Simulation summary

[PBEsol0] Ga6PAs2Sb3 (space group Cm), neutral Sb-on-As antisite (site 2 of 2), 36-atom cell: calculated maximum gap around the Fermi energy = 1.370 eV, calculated energy separation between the highest filled and lowest empty states = 1.370 eV
[DD-PBE0] Mg2ZnSSe2 (space group Cmc21, no. 36), Cd dopant on a Zn site (Cd_Zn), 1 in 8: calculated maximum gap around the Fermi energy = 3.939 eV, calculated energy separation between the highest filled and lowest empty states = 3.939 eV
[PBE0-1/3] Mg3BN3 (space group P4/mmm), Be substituting for B, 1 in 8: calculated maximum gap around the Fermi energy = 1.855 eV, calculated energy separation between the highest filled and lowest empty states = 0.000 eV, total spin magnetic moment of the cell = 1 Bohr magnetons, max. atomic spin moment ms = 0.135 Bohr magnetons
[SCAN+rVV10] In2PAs (space group P1): calculated maximum gap around the Fermi energy = 0.349 eV, calculated energy separation between the highest filled and lowest empty states = 0.349 eV
[HSE06 hybrid DFT] ScCuOS (space group R-3m), Cl substituting for O, 1 in 8: calculated maximum gap around the Fermi energy = 1.446 eV, calculated energy separation between the highest filled and lowest empty states = 1.446 eV, total spin magnetic moment of the cell = 1 Bohr magnetons, max. atomic spin moment ms = 0.189 Bohr magnetons
[HISS] Ge2PtS2Te2, two-dimensional (2D) nanosheet: calculated maximum gap around the Fermi energy = 1.721 eV, calculated energy separation between the highest filled and lowest empty states = 1.721 eV
[EV93] Pb4Cd3SnSe8 (space group Pm, no. 6), neutral Sn antisite on the Pb site (Sn_Pb) (site 1 of 4), 32-atom cell: calculated maximum gap around the Fermi energy = 0.436 eV, calculated energy separation between the highest filled and lowest empty states = 0.436 eV
[HSE06 hybrid DFT] wolframite-type InVO4 (space group P2/c), Ni substituting for In, 1 in 4: calculated maximum gap around the Fermi energy = 1.294 eV, calculated energy separation between the highest filled and lowest empty states = 1.212 eV, total spin magnetic moment of the cell = 3 Bohr magnetons, max. atomic spin moment ms = 1.982 Bohr magnetons